Simulation summary

| crystal | space group | case | functional | remark | result | measured |
|---|---|---|---|---|---|---|
| Ca1 O8 Sr1 U2 | C2/m, monoclinic | - | DFT (r2SCAN) | - | density 7.66 g/cm³; energy above competing phases 4 meV/atom | - |
| Ca5 Cl1 I1 Ir2 | Aea2, orthorhombic | - | DFT (r2SCAN) | - | volume 28.6 Å³ per atom | - |
| Cl2 I1 Y1 | Cmcm, orthorhombic | - | r²SCAN+rVV10 | - | density 4.27 g/cm³; energy above competing phases 37 meV/atom; cohesive energy 4.41 eV/atom | - |
| Ba1 Cl2 Ga2 Ge2 Mg3 O10 | C2, monoclinic | - | derived from a search for surface states (r²SCAN) | - | share of the crystal's semilocal gap that the face keeps 95 % | - |
| Cu1 Ga1 Ni1 Tc1 Ti2 | P3m1, trigonal | - | DFT (r2SCAN) | - | density 7.85 g/cm³; energy above competing phases 44 meV/atom; cohesive energy 4.95 eV/atom; states at Fermi level 0.58 per eV per atom | - |
| Fe1 N3 Ta2 | P6$_3$/mmc, hexagonal | (0001)-oriented surface | DFT (r2SCAN) | - | work function 3.53 eV | - |
| H1 Mo1 N3 Si1 | R3m, rhombohedral | scheme: MBD-FI, parts: layers | HSE06+TS (on r²SCAN+D4's structures) | - | exfoliation energy in HSE06+TS 63.8 meV/Å² | - |
| Tb2MgS4 | Fd-3m | (210) surface | DFT (r2SCAN) | - | surface energy 0.79 J/m² | - |
| Mg1 Re3 Y2 | P6$_3$/mmc, hexagonal | - | DFT (r2SCAN) | - | volume 19.2 Å³ per atom | - |
| zinc-blende MnN | F-43m | (110) surface | DFT (r2SCAN) | - | work function 4.10 eV | - |
| CsLi2Sb | P-3m1 | - | r²SCAN+rVV10 | - | computed least direct gap 0.56 eV | - |
| N1 Ra2 | R$\bar{3}$m, rhombohedral | - | r²SCAN+rVV10 | - | net moment 0.00 μB per atom | - |
| zircon ThGeO$_4$ | - | neutral germanium monovacancy | DFT (r2SCAN) | - | change of the net moment by a vacancy 0.00 μB | - |
| As2 Be1 Ga1 Li1 | P$\bar{4}$m2, tetragonal | (2 0 1)-oriented surface | DFT (r2SCAN) | - | surface energy 0.68 J/m² | - |
| As32 B1 Ga1 Mg15 Si15 | P1, triclinic | - | r²SCANh | - | net moment 0.00 μB per atom | - |
| Nb3 O9 Y1 | P2$_1$, monoclinic | - | DFT (r2SCAN) | - | density 5.28 g/cm³; energy above competing phases 13 meV/atom; cohesive energy 6.91 eV/atom | - |
| In2 Ir5 K2 Sn8 | P$\bar{3}$m1, trigonal | - | r²SCAN+rVV10 | - | energy of formation -0.26 eV per atom | - |
| Y3NiAl3Si2 | P-62m | - | DFT (r2SCAN) | - | volume 18.8 Å³ per atom | - |
| Al23 B48 Lu1 | R$\bar{3}$m, rhombohedral | - | DFT (r2SCAN) | - | shear modulus 125 GPa; Young's modulus 308 GPa | - |
| Co8 Li3 Nb5 Si8 Ti3 | Amm2, orthorhombic | (0 1 0)-oriented surface, spin-restricted | DFT (r2SCAN) | - | surface energy 2.82 J/m² | - |
| Cr1 O3 Tb1 | Pnma, orthorhombic | interstitial hydrogen atom | r²SCAN+U | 4f moments left out | binding energy of one added H atom -2.41 eV; volume that one added H atom takes up 9.2 Å³; change of the cell's net moment with one H atom added 1 μB | - |
| Dy9 F11 H4 O15 Y6 | Cm, monoclinic | - | DFT (r2SCAN) | - | volume 12.9 Å³ per atom | - |
| Al1 Be3 Co1 La1 O7 | P31c, trigonal | neutral oxygen monovacancy, O-rich conditions | r²SCAN+U | - | defect formation energy 6.33 eV | - |
| NaPtSc6I12 | R-3 | - | r²SCAN+rVV10 | - | shear modulus 15 GPa; Young's modulus 37 GPa | - |
| Cu2 Mg1 S4 Si1 | Pmn2$_1$, orthorhombic | - | DFT (r2SCAN) | - | energy of formation -0.85 eV per atom | - |
| Al3BC3 | R3c | - | DFT (r2SCAN) | - | shear modulus 126 GPa; Young's modulus 306 GPa | Al3BC3 (phase not stated): shear modulus = 64 GPa (ceramic), Young's modulus = 163 GPa (ceramic) |
| Y3Pt4Al7 | C2/m | (001) surface | DFT (r2SCAN) | - | surface energy 1.42 J/m² | - |
| Cu1 Dy1 O2 | P6$_3$/mmc, hexagonal | - | derived from HSE06, and from the study of doping limits (r²SCAN, against HSE06's band edges) | - | span between the two doping limits 2.16 eV | - |
| Na$_5$TlC$_{12}$(BH$_4$)$_2$ | P2$_1$/m, monoclinic | - | r²SCAN+rVV10 | - | net moment 0.00 μB per atom | - |
| O28 Ta3 Tc1 Th1 Y11 | P2, monoclinic | - | PBE0 | - | volume 13.2 Å³ per atom | - |
| Sr1 Zn11 | I4$_1$/amd, tetragonal | - | r²SCAN+rVV10 | - | density 7.13 g/cm³; energy above competing phases 14 meV/atom; cohesive energy 1.91 eV/atom; states at Fermi level 0.16 per eV per atom | - |
| K2S | Amm2 | - | r²SCAN+rVV10 | - | bulk modulus 23 GPa | - |